surface reaction CHCHCCHCHCHCO_ads → CHCHCHCCHCH_ads + CO_ads over Rh(100) by harmonic transition-state theory on rev-vdW-DF2 (remark: this method missed its lab check on barriers) => base-10 logarithm of the forward reaction rate constant in s⁻¹ at 200 °C 4.4, base-10 logarithm of the forward reaction rate constant in s⁻¹ at 300 °C 6.1, base-10 logarithm of the forward reaction rate constant in s⁻¹ at 400 °C 7.2, log10(k$_{rev}$/s⁻¹) at 300 °C, per site at unit coverages 1.7
reaction Ir(C2H4)2(Cp)* → Ir(cyclo[CCHCHCHCH])(C2H4)2* + H* on Ir(211) precovered with 7.7 NH per nm², in-plane cell area 1.82 nm² by harmonic transition-state theory on rev-vdW-DF2 (remark: this method missed its lab check on clean surfaces' barriers; an adsorbate's ring lies on the surface, and has nearly left its metal; may be too fast, as any rise to the separated fragments isn't counted) => base-10 logarithm of the forward reaction rate constant in s⁻¹ at 200 °C 7.7, base-10 logarithm of the forward reaction rate constant in s⁻¹ at 300 °C 9.0, base-10 logarithm of the forward reaction rate constant in s⁻¹ at 400 °C 9.9
the reaction HCOOH* → COOH* + H* on Mo(110) precovered with 3.6 PF3 per nm², 1.12 nm² cell by harmonic transition-state theory on r2SCAN+rVV10//rev-vdW-DF2 (remark: the same calculation in rev-vdW-DF2 missed its lab check on clean surfaces' barriers) => base-10 logarithm of the forward reaction rate constant in s⁻¹ at 200 °C 10.0, base-10 logarithm of the forward reaction rate constant in s⁻¹ at 300 °C 10.7, base-10 logarithm of the forward reaction rate constant in s⁻¹ at 400 °C 11.2, log10(k$_{rev}$/s⁻¹) at 300 °C, per site at unit coverages 5.6
the reaction Al(CH3O)I* → AlI* + CH3O* on Al-terminated D023-ZrAl3(110) by harmonic transition-state theory on rev-vdW-DF2 (remark: this method missed its lab check on barriers) => base-10 logarithm of the forward reaction rate constant in s⁻¹ at 200 °C 5.0, base-10 logarithm of the forward reaction rate constant in s⁻¹ at 300 °C 6.2, base-10 logarithm of the forward reaction rate constant in s⁻¹ at 400 °C 7.1, log10(k$_{rev}$/s⁻¹) at 300 °C, per site at unit coverages 8.8
reaction Cu(cod)* → Cu(cyclo[CH2CH2CHCHCH2CHCHCH])* + H* on Al/Cu-terminated θ-CuAl2(101), cod: 1,5-cyclooctadiene by harmonic transition-state theory on optB88-vdW//rev-vdW-DF2 (remark: the same calculation in rev-vdW-DF2 missed its lab check on barriers) => base-10 logarithm of the forward reaction rate constant in s⁻¹ at 200 °C 3.4, base-10 logarithm of the forward reaction rate constant in s⁻¹ at 300 °C 4.8, base-10 logarithm of the forward reaction rate constant in s⁻¹ at 400 °C 5.9, log10(k$_{rev}$/s⁻¹) at 300 °C, per site at unit coverages 4.7
elementary step Si$_{2}$H$_{6}$(ads) + Cl(ads) → SiH$_{3}$SiH$_{2}$(ads) + HCl(ads) on NiSi(111) (Ni/Si termination) precovered with 6.9 Cl atoms/nm², in-plane cell area 1.16 nm² by harmonic transition-state theory on r2SCAN+rVV10//rev-vdW-DF2 (remark: the same calculation in rev-vdW-DF2 missed its lab check on clean surfaces' barriers; the layer rearranges into a higher form than its reference, and a lower one may exist; the surface itself rearranges) => log10(k$_{f}$/s⁻¹) at 200 °C, per site at unit coverages 1.5, log10(k$_{f}$/s⁻¹) at 300 °C, per site at unit coverages 3.4, log10(k$_{f}$/s⁻¹) at 400 °C, per site at unit coverages 4.7
the reaction SiH4* → SiH3* + H* on Ru(10-15) precovered with 1.8 acac per nm², 1.69 nm² cell, acac: acetylacetonate by harmonic transition-state theory on rev-vdW-DF2 (remark: this method missed its lab check on clean surfaces' barriers; an adsorbed state may be short-lived; it may split as it lands) => base-10 logarithm of the forward reaction rate constant in s⁻¹ at 200 °C 12.9, base-10 logarithm of the forward reaction rate constant in s⁻¹ at 300 °C 12.9, base-10 logarithm of the forward reaction rate constant in s⁻¹ at 400 °C 12.9
reaction Co(acac)3* → Co(acac)2* + acac* on Si-terminated CoSi2(111) precovered with 4.0 Si per nm², 1.49 nm² cell, acac: acetylacetonate by harmonic transition-state theory on rev-vdW-DF2 (remark: this method missed its lab check on clean surfaces' barriers; DFT didn't follow the whole path) => base-10 logarithm of the forward reaction rate constant in s⁻¹ at 200 °C 10.0, base-10 logarithm of the forward reaction rate constant in s⁻¹ at 300 °C 10.4, base-10 logarithm of the forward reaction rate constant in s⁻¹ at 400 °C 10.6, common logarithm of the reaction probability per molecule striking the surface from the gas at 300 °C 0.0
reaction HfCp2Cl2* → Hf(cyclo[CCHCHCHCH])CpCl2* + H* on Hf/N-terminated HfN(100) by harmonic transition-state theory on optB88-vdW//rev-vdW-DF2 (remark: the same calculation in rev-vdW-DF2 missed its lab check on barriers; the barrier may be too low, as DFT didn't follow the whole path) => base-10 logarithm of the forward reaction rate constant in s⁻¹ at 200 °C 9.8, base-10 logarithm of the forward reaction rate constant in s⁻¹ at 300 °C 10.1, base-10 logarithm of the forward reaction rate constant in s⁻¹ at 400 °C 10.4, log10(k$_{rev}$/s⁻¹) at 300 °C, per site at unit coverages -6.6, common logarithm of the reaction probability per molecule striking the surface from the gas at 300 °C 0.0
the reaction Ni(CH2CHCH2)(Cp)* → Ni(Cp)* + CH2CHCH2* on Al/Ni-terminated NiAl(110) precovered with 2.1 CH3CH(CH2)CH3 per nm², 0.94 nm² cell by harmonic transition-state theory on optB88-vdW//rev-vdW-DF2 (remark: the same calculation in rev-vdW-DF2 missed its lab check on clean surfaces' barriers; the path may rise further; only an estimate, as no saddle converged; may be too fast, as any rise to the separated fragments isn't counted) => base-10 logarithm of the forward reaction rate constant in s⁻¹ at 200 °C 4.9, base-10 logarithm of the forward reaction rate constant in s⁻¹ at 300 °C 6.2, base-10 logarithm of the forward reaction rate constant in s⁻¹ at 400 °C 7.0, log10 of the reactive sticking coefficient at 300 °C, neglecting site blocking by the layer -3.5
CH$_{2}$OH(ads) → CHOH(ads) + H(ads) on HfSi(210) (Si termination, b < c < a setting) by harmonic transition-state theory on rev-vdW-DF2 (remark: this method missed its lab check on barriers) => base-10 logarithm of the forward reaction rate constant in s⁻¹ at 200 °C 6.1, base-10 logarithm of the forward reaction rate constant in s⁻¹ at 300 °C 7.3, base-10 logarithm of the forward reaction rate constant in s⁻¹ at 400 °C 8.2, log10(k$_{rev}$/s⁻¹) at 300 °C, per site at unit coverages 5.8